DFT results

K$_{8}$BC$_{7}$ (space group P2, no. 3), dopants far apart
functional: HSE12
calculated largest E$_{g}$ near the Fermi energy: 2.152 eV
calculated HOMO-LUMO gap: 2.152 eV
net spin magnetisation per cell: 2 μB
maximum local spin moment: 0.173 μB

Pt$_{5}$Ni$_{7}$ (space group C2/m, no. 12), Ni-site Pd (site 2 of 3), 1/21 substitution
functional: DFT-PBEsol
substitutional energy: 0.1 eV

C54 titanium disilicide (space group Fddd, no. 70), Ti-site Rh, with 12.5% rhodium
functional: r²SCAN+SOC
density of states N(E) averaged over approximately E$_{F}$ ± 0.4 eV: 0.371 states/eV per atom

Y$_{3}$NiZn$_{2}$Al$_{3}$ (space group P$\bar{6}$2m, no. 189), (10$\bar{1}$0) surface, film thickness 18.0 Å
functional: BLYP
density of states N(E) averaged over approximately E$_{F}$ ± 0.2 eV: 0.756 states/eV per atom

In$_{2}$NAs (space group Pmc2$_{1}$, no. 26)
functional: DFT-HSE06
density of states N(E) averaged over approximately E$_{F}$ ± 0.2 eV: 0.031 states/eV per atom

Fe$_{2}$Pd$_{9}$Ni (space group P4/mmm, no. 123), neutral Fe-site vacancy, simulation box of 48 atoms
functional: DFT-PBEsol
remark: doubtful
net spin magnetisation per cell: 36.23 μB

CoNiAs (space group F$\bar{4}$3m, no. 216)
functional: DFT-PBEsol
remark: without LO-TO splitting
highest phonon wavenumber at q = 0 (without LO–TO splitting): 287 cm⁻¹

PbS$_{2}$ (lead(IV) sulfide), (010)-oriented slab, thickness ≈ 10 Å
functional: DFT-r2SCAN
calculated energy gap: 1.0 eV

LaSnSe (space group P4/nmm, no. 129), (100) surface, film thickness 12.5 Å
functional: DFT-PBEsol
work function: 3.7 eV

Ba$_{2}$MgBi$_{2}$ (space group C2/c, no. 15), Mg-site Au, 1/6 substitution
functional: DFT-HSE06
calculated largest E$_{g}$ near the Fermi energy: 0.871 eV
calculated HOMO-LUMO gap: 0.000 eV

AuCuF$_{6}$ (space group R$\bar{3}$, no. 148)
functional: DFT-HSE06
remark: doubtful
calculated energy gap: 0.6 eV

Zr$_{5}$Ta$_{3}$Co$_{2}$Ni$_{2}$ (space group Cm, no. 8)
functional: SOGGA11
remark: doubtful: it includes the strain energy of another functional's geometry
formation energy referenced to the Cmme phases of Ta$_{4}$CoNi and Zr$_{4}$CoNi: 29.96 meV/atom

Ga3SiSn4Bi4 (space group Cm)
functional: DFT-HSE06
mean atomic volume: 26 Å³ per atom

Sc$_{3}$PtAu$_{2}$In$_{3}$ (space group P31m, no. 157), Au-site Cd, 1/6 substitution
functional: DFT-r2SCAN
lattice parameter a: 7.645 Å
c: 3.589 Å
average distance from the dopant site to its 9 nearest neighbors: 2.978 Å
relative change in volume per atom: 0.915 %

TaNbO$_{5}$ (space group P2$_{1}$/m, no. 11), (010) surface, film thickness 3.8 Å
functional: DFT-PBEsol
conduction band minimum below the vacuum level: 4.0 eV

YSO (space group Cmce, no. 64)
functional: r²SCAN-L
calculated largest E$_{g}$ near the Fermi energy: 1.480 eV
calculated HOMO-LUMO gap: 1.480 eV